r2SCAN+U predicts that Ni<sub>8</sub>NaK<sub>15</sub>O<sub>16</sub> in Cm, no. 8 has a calculated density of 2.87 g/cc and an E<sub>compound</sub> − E<sub>competing</sub> phases of 11 meV atom⁻¹.